r2SCAN with HSE06 band edges predicts that ScCo on F-terminated diamond(110) (remark: this method failed its lab check) has a Schottky barrier Φn of 3.24 eV and a Schottky barrier Φp of 2.06 eV.